Simulation summary

LDA predicts that rhombohedral SrPdGa2(11-20) surface [#166] (film 6.5 angstroms in thickness) (remark: doubtful: it includes the strain energy of another functional's geometry) has a surface energy per unit area of 1.13 J/m2. PBEsol gives tetragonal Ta2NbWC4(110) surface [#99] (film 11.1 angstroms in thickness) a surface energy per unit area of 1.65 J/m2. HSE06 predicts that hexagonal La2AuZnSi2(11-20) surface [#187] (film 4.3 angstroms in thickness) (remark: doubtful: it includes the strain energy of another functional's geometry) has a surface energy per unit area of 1.22 J/m2. PBEsol gives tetragonal YNi4As2(001) surface [#136] (film 3.7 angstroms in thickness) a surface energy per unit area of 1.66 J/m2. PET-MAD-S 1.6 (machine-learned potential) gives rhombohedral NaInSe2(11-20) surface [#166] (film 6.0 angstroms in thickness) a surface energy per unit area of 0.53 J/m2. PET-MAD-S 1.6 (machine-learned potential) gives the (010) surface of CsRb2LaF6 [C2/m] (14.0 Å film) a surface energy per unit area of 0.21 J/m2. HSE06 predicts that rhombohedral Sc2Rh4ZnSn(10-10) surface [#166] (film 6.4 angstroms in thickness) (remark: doubtful: it includes the strain energy of another functional's geometry) has a surface energy per unit area of 2.00 J/m2. HSE06 gives tetragonal NbMoN(100) surface [#129] (film 10.8 angstroms in thickness) (remark: doubtful: it includes the strain energy of another functional's geometry) a surface energy per unit area of 3.33 J/m2. PBEsol gives tetragonal TaAl(100) surface [#141] (film 9.8 angstroms in thickness) a surface energy per unit area of 2.33 J/m2. PET-MAD-S 1.6+D3(BJ) (machine-learned potential) gives monoclinic MgBeSe2(010) surface [#8] (film 7.7 angstroms in thickness) a surface energy per unit area of 0.59 J/m2. PBEsol+SOC predicts that tetragonal Co2Ni(001) surface [#141] (film 10.3 angstroms in thickness) (remark: doubtful: it includes the strain energy of another functional's geometry) has a surface energy per unit area of 2.76 J/m2. HSE06 predicts that monoclinic Zr2S3(010) surface [#12] (film 16.1 angstroms in thickness) (remark: doubtful: it includes the strain energy of another functional's geometry) has a surface energy per unit area of 0.68 J/m2. rVV10+SOC gives orthorhombic RuFeSi(100) surface [#63] (film 7.6 angstroms in thickness) (remark: doubtful: it includes the strain energy of another functional's geometry) a surface energy per unit area of 2.48 J/m2. PET-OMat-S (machine-learned potential) gives tetragonal Mg6RhAg(100) surface [#139] (film 4.6 angstroms in thickness) a surface energy per unit area of 0.82 J/m2. r2SCAN predicts that orthorhombic CaLaSi2(001) surface [#63] (film 13.1 angstroms in thickness) has a surface energy per unit area of 0.98 J/m2. vdW-DF-C09 predicts that orthorhombic BaMg5Pt2(010) surface [#71] (film 8.2 angstroms in thickness) (remark: doubtful: it includes the strain energy of another functional's geometry) has a surface energy per unit area of 1.02 J/m2. MS0 predicts that cubic Y2C(001) surface [#227] (film 10.2 angstroms in thickness) (remark: doubtful: it includes the strain energy of another functional's geometry) has a surface energy per unit area of 0.88 J/m2. r2SCAN predicts that hexagonal Hf4AlC2Te(11-20) surface [#187] (film 5.0 angstroms in thickness) has a surface energy per unit area of 1.94 J/m2. vdW-DF2 gives tetragonal LaAgOSe(100) surface [#129] (film 8.2 angstroms in thickness) a surface energy per unit area of 0.78 J/m2. PBEsol gives rhombohedral Ca2LaBiO6(11-20) surface [#148] (film 6.0 angstroms in thickness) a surface energy per unit area of 0.96 J/m2. PET-OMat-S (machine-learned potential) gives hexagonal YSc2Al6(10-10) surface [#191] (film 13.4 angstroms in thickness) a surface energy per unit area of 1.14 J/m2. N12 gives the (11-20) surface of InAl3Sb4 [R3m] (11.1 Å film) (remark: doubtful: it includes the strain energy of another functional's geometry) a surface energy per unit area of 0.47 J/m2. PET-MAD-S 1.6 (machine-learned potential) gives tetragonal Hf2Pt2GaBi(110) surface [#122] (film 8.9 angstroms in thickness) a surface energy per unit area of 1.68 J/m2. r2SCAN+rVV10 predicts that the (110) surface of CoPt2Ni [Pmm2] (6.5 Å film) (remark: doubtful: it includes the strain energy of another functional's geometry) has a surface energy per unit area of 2.11 J/m2. PBEsol predicts that tetragonal VO2(100) surface [#87] (film 15.0 angstroms in thickness) has a surface energy per unit area of 0.53 J/m2. LDA predicts that orthorhombic IrSi(010) surface (film 8.1 angstroms in thickness) (remark: doubtful: it includes the strain energy of another functional's geometry) has a surface energy per unit area of 2.46 J/m2. PET-OMat-S (machine-learned potential) gives monoclinic PdNi4(100) surface [#12] (film 7.2 angstroms in thickness) a surface energy per unit area of 1.96 J/m2. r2SCAN+rVV10 gives monoclinic FeNb2O6(001) surface [#12] (film 6.0 angstroms in thickness) a surface energy per unit area of 1.24 J/m2. PBEsol gives trigonal PdAuSnBi(11-20) surface [#156] (film 4.3 angstroms in thickness) a surface energy per unit area of 0.70 J/m2. PET-OMat-S (machine-learned potential) gives the (11-20) surface of YbPt2B [P6222] (8.9 Å film) a surface energy per unit area of 1.53 J/m2. r2SCAN predicts that tetragonal Zr4AuGa(101) surface [#124] (film 8.4 angstroms in thickness) has a surface energy per unit area of 1.66 J/m2. HSEsol predicts that cubic V2Al3(001) surface [#213] (film 8.3 angstroms in thickness) (remark: doubtful: it includes the strain energy of another functional's geometry) has a surface energy per unit area of 1.93 J/m2.